First-principles data

compound & case & method & remark & result \\
\hline
clean (0001) facet of Ru & reaction [C5H9O2]* + Hf(NMe2)4 → NMe2* + [C5H9O2]Hf(NMe2)3* (Hf(NMe2)4 = tetrakis(dimethylamido)hafnium) at a full inhibitor layer of pivalic acid (bound by tBuCOOH → C5H9O2* + ½ H2; 3.8 per nm²), less one molecule per cell,, supercell area 1.57 nm², p_gas = 10 Pa & transition-state theory on r²SCAN+rVV10 & not checked against measurements; a chelated product may be lower; a product has no bond to the surface, and might desorb; the product can fall back, so it assumes a further step that takes 1 s; with estimated vibrations & log10 of the site-normalised net rate (s⁻¹) at 150 °C, parallel reactions not considered -14.2; log10 of the site-normalised net rate (s⁻¹) at 250 °C, parallel reactions not considered -12.8; log10 of the site-normalised net rate (s⁻¹) at 350 °C, parallel reactions not considered -12.8 \\
clean (110) facet of W & reaction HfI4 → HfI3* + I* at a full inhibitor layer of trimethoxy(propyl)silane (bound by Si(nPr)(OMe)3 → SiC5H13O2* + CH2O* + ½ H2; 2.0 per nm²), less one molecule per cell,, supercell area 1.48 nm², p_gas = 10 Pa & transition-state theory on rev-vdW-DF2//r²SCAN+rVV10 & not checked against measurements; its electronic state is in doubt; the product can fall back, so it assumes a further step that takes 1 s; the reference layer relaxed to a lower form; with estimated vibrations & log10 of the site-normalised net rate (s⁻¹) at 150 °C, parallel reactions not considered -3.3; log10 of the site-normalised net rate (s⁻¹) at 250 °C, parallel reactions not considered -2.5; log10 of the site-normalised net rate (s⁻¹) at 350 °C, parallel reactions not considered -2.0 \\
non-crystalline SiO2 with 4.1 surface OH groups per square nanometer & reaction C11H19O2* + H* → Hthd at a full inhibitor layer of 2,2,6,6-tetramethyl-3,5-heptanedione (enol) (bound by Hthd + OH* → C11H19O2* + H2O; 1.4 per nm²), A = 1.45 nm² per cell & transition-state theory on r²SCAN+rVV10 & this method missed its lab check on layers' densities and losses; one patch of a glass that a learned potential made; the loss may only thin the layer; the reference surface relaxed to a lower form; the slab has a lower form & log10 of the site-normalised net rate (s⁻¹) at 150 °C, parallel reactions not considered -21.0; log10 of the site-normalised net rate (s⁻¹) at 250 °C, parallel reactions not considered -13.5; log10 of the site-normalised net rate (s⁻¹) at 350 °C, parallel reactions not considered -8.4; log10 of the site-normalised net rate (s⁻¹) at 450 °C, parallel reactions not considered -4.8 \\
bare TiN(100) & reaction Mo(PhEt)2 → C16H19Mo* + H* (by C-H scission, on the surface's metal atoms; Mo(PhEt)2 = bis(ethylbenzene)molybdenum) at a full inhibitor layer of aniline (bound by aniline → C6H6N* + ½ H2; 4.5 per nm²), 1.78 nm² cell, gas at 10 Pa & transition-state theory on rev-vdW-DF2//r²SCAN+rVV10 & not checked against measurements; a structure isn't fully relaxed; from a constrained structure, not a true saddle; the final products' energy is unknown; with estimated vibrations & log10 of the site-normalised net rate (s⁻¹) at 150 °C, parallel reactions not considered -47.9; log10 of the site-normalised net rate (s⁻¹) at 250 °C, parallel reactions not considered -39.1; log10 of the site-normalised net rate (s⁻¹) at 350 °C, parallel reactions not considered -33.1 \\